{"compound": "ilmenite-type lithium niobate", "system": "Ir incorporated on the Nb sublattice, substituted fraction x = 1/8", "method": "HSE06", "substitution energy [eV]": 8.50}
{"compound": "TaSn3S4Se4", "space_group": "P2/m", "system": "I substituting for Se (next to 3 Sn), 1 in 8", "method": "SevenNet-l3i5 (machine-learned potential)", "remark": "doubtful: it includes the strain energy of another functional's geometry", "substitution energy [eV]": -0.06}
{"compound": "monoclinic CaNi4Ga8", "space_group": "C2/m, #12", "system": "Cd incorporated on the Ga sublattice (site 3 of 4), substituted fraction x = 1/16", "method": "N12", "remark": "doubtful: it includes the strain energy of another functional's geometry", "substitution energy [eV]": 0.96}
{"compound": "Hf4C2AsTe", "space_group": "P-6m2", "system": "Zr substituting for Hf (site 1 of 2), 1 in 16", "method": "r2SCAN+SOC", "remark": "doubtful: it includes the strain energy of another functional's geometry", "substitution energy [eV]": -0.22}